Calculated properties

Ba₃Hf₂PbO₉ (P3̄m1)
functional: r2SCAN+rVV10
formation energy: -3.15 eV per atom

FeP₂ (I4/mcm)
functional: TM
formation energy: -0.21 eV per atom
experiment: FeP2 (Pnnm): formation enthalpy = -46 kcal/mol (298 K)

ScVB₄ (Immm)
functional: MS0
remark: doubtful: it includes the strain energy of another functional's geometry
formation energy: -0.77 eV per atom

Sr₄As₂ClBr (P2/m), +1% biaxial strain in the (100) plane
functional: PET-MAD-S 1.6 (machine-learned potential)
energy relative to the unstrained cell: 1.406 meV/atom
mean in-plane stress, positive in tension: 0.727 GPa

ordered GaP₀.₇₅As₀.₂₅ (P3m1), -0.5% biaxial strain in the (11-20) plane
functional: GGA-PBEsol
lowest optical phonon at the zone centre (negative if imaginary): 53.74 cm⁻¹

rock-salt MgSe, +2.4% uniaxial strain along [001]
functional: PBEsol+D3
calculated band gap: 1.73 eV
experiment: unstrained MgSe (zinc blende, F-43m): band gap = 4.05 eV (300 K)

Rb₂WOCl₅ (I4mm)
functional: MS-PBEl
density of states within about 0.2 eV of the Fermi level: 0.459 states/eV per atom

YSeI (Pmmn)
functional: r2SCAN+D3(BJ)
remark: without LO-TO splitting
highest zone-center phonon: 202 cm⁻¹